With HSE06 (partly with r²SCAN force constants) + T-matrix and Boltzmann transport, we obtain for a B interstitial (Bᵢ) in 3C-silicon carbide in F4̄3m (q = +1, n_def = 1 × 10²⁰ cm⁻³, no scattering by free carriers) (remark: the same calculation in r2SCAN missed its lab check on dopants that give free carriers; the defect's scattering is probably a little low; from a small supercell, whose images affect the defect strongly) an average rate of phonon scattering by defects at 2 THz of 0.086 ns⁻¹, an average rate of phonon scattering by defects at 3 THz of 0.49 ns⁻¹, an average rate of phonon scattering by defects at 4 THz of 1.9 ns⁻¹, an average rate of phonon scattering by defects at 6 THz of 22 ns⁻¹, an average rate of phonon scattering by defects at 8 THz of 110 ns⁻¹ and an average rate of phonon scattering by defects at 12 THz of 110 ns⁻¹.